Q: What does vdW-DF-cx give for ScPtPdZn (I-4m2) (remark: doubtful: it includes the strain energy of another functional's geometry)?
A: The formation energy from the elements is -0.98 eV atom⁻¹.

Q: What does GGA-PBEsol give for Cu1 Ge1 Ni1 Sr1 (#186)?
A: The formation energy from the elements is -0.36 eV atom⁻¹.

Measurements on V3Si (Pm-3n) find a formation enthalpy of -150.7 kJ/mol (cubic).
Task: estimate the LDA result for cubic V3Si (remark: doubtful: it includes the strain energy of another functional's geometry).
Answer: formation energy from the elements -0.51 eV atom⁻¹

Q: What does rev-vdW-DF2 give for Hf2Sn2S7Te (Cm)?
A: The formation energy from the elements is -0.98 eV atom⁻¹.

Task: estimate the GGA-PBEsol result for Ca1 Ir1 Pt1 Si2 (#129).
Answer: formation energy from the elements -0.99 eV atom⁻¹

Task: estimate the rSCAN result for Ag1 Bi1 (#51) (remark: doubtful: it includes the strain energy of another functional's geometry).
Answer: formation energy from the elements 0.11 eV atom⁻¹

Q: What does HSE give for Ga1 Gd3 O1 (#221) (remark: doubtful: it includes the strain energy of another functional's geometry)?
A: The formation energy from the elements is -1.37 eV atom⁻¹.

Q: What does RPA@r2SCAN give for AlInSe2 (P4/mmm) (1 + 1 superlattice)?
A: The formation energy from the elements is -0.47 eV atom⁻¹.